DFT results

wurtzite gallium(III) nitride [P6$_3$mc], complex of a Mn-for-Ga substitution and a N vacancy, charge 0, spin 5/2, about Cs symmetry, nucleus: Ga with 4 N at 1.94 to 1.97 Å, 5.13 Å from the atom with the most spin; HSE06 (remark: the isotropic part lacks core polarization); isotropic hyperfine parameter a(⁶⁹Ga) 4.36 MHz; axial hyperfine coupling constant b of ⁶⁹Ga (with A∥ = a + 2b) 0.53 MHz